DFT results

We ran r²SCAN+D3(BJ) on ZrSn3S8 (space group R-3m) and found that its hole mass (harmonic mean over directions) is 1.002 m_e.